DFT results

According to GGA-PBEsol, the (100) surface of IrPtSi2 (space group Pmn21) (3.5 Å film) has a mean NN distance of 2.370 Å, a slab thickness between the outermost nuclei of 2.453 Å and a min. internuclear distance of 2.370 Å.

According to HSE, a (11$\bar{2}$0)-oriented Al$_2$PSb surface (space group R3m) (10.3 Å film) has a conduction band minimum below the vacuum level of 4.41 eV.

At the GGA-PBEsol level, a (11$\bar{2}$0)-oriented MgZn$_2$S$_2$Se surface (space group P3m1) (5.9 Å film) shows a theoretical energy band gap of 2.50 eV.

At the GGA-PBEsol level, a (101)-oriented BaCr$_2$As$_2$ surface (space group I4/mmm) (7.6 Å film) (remark: not the ground state; doubtful) shows a γ$_{surf}$ of 0.99 J/m^2.

At the GGA-PBE level, a (110)-oriented zinc-blende aluminum phosphide surface (3.9 Å film) shows a theoretical energy band gap of 2.31 eV. As measured, bulk AlP (F-43m) has a band gap of 2.45 eV (300 K, indirect).

According to GLLB-SC, a sheet of SnPtS4 (space group C2/m) (1 layer) has a theoretical energy band gap of 2.09 eV.

According to GGA-PBE, Nb$_2$ZrTiO$_8$ (space group I4/mmm) (remark: doubtful) has an electronic density of states near the Fermi level (within about 0.4 eV) of 0.599 states/eV per atom and a DOS spin polarization near E$_F$ of 21.92 %.

According to GGA-PBE, N substituting for C (next to 6 Nb) in Hf3Nb3Al2C4 (space group P-3m1) (1 in 12) has an electronic density of states near the Fermi level (within about 0.4 eV) of 0.324 states/eV per atom.